DFT results

crystal  space group  case  theory  result
Sr6Mn2Fe2O13  Pc  interstitial O  r2SCAN+U  binding energy E_b of one inserted O atom 0.64 eV; ΔV on adding one O atom -13.9 Å^3; difference in total cell magnetic moment (with minus without one interstitial O atom) -2 Bohr magnetons; unsigned volume change induced by one extra oxygen atom 13.9 Å^3
Ga18Al17Ge2As35  P1  -  r2SCAN  G-modulus 46 GPa; modulus of elasticity in tension 115 GPa
CaCdS2  #166  -  r2SCAN+rVV10  hydrogenic donor binding energy 15.0 meV; donor Bohr radius 29.9 angstrom; static dielectric constant for point-charge screening 15.9
PrCoGe  P4/nmm  -  r2SCAN  heat of formation -0.59 eV per atom